Simulation summary

- gaseous H2S⁺, doublet, cation of: hydrogen sulfide: ωB97X-D3(BJ) S-H distance (center to ligand) 1.359 Å, H-S-H angle 93 degrees
- gaseous SH(OMe), name: hydrido(methoxo)sulfur: ωB97X-D3(BJ) S-H distance (center to ligand) 1.348 Å, S-O distance 1.647 Å, H-S-O angle 99 degrees
- gaseous SH, name: sulfanyl radical: ωB97X-D3(BJ) S-H distance 1.343 Å